Formula	Symmetry	Case	Method	Mean distance to the nearest neighbour [Å]	Distance between the film's outermost nuclei [Å]	Shortest distance between two atoms [Å]
rhombohedral CNNbTa	R3m	(112̄0) face, 9.5 Å thick film	GGA-PBE	2.106	7.864	2.041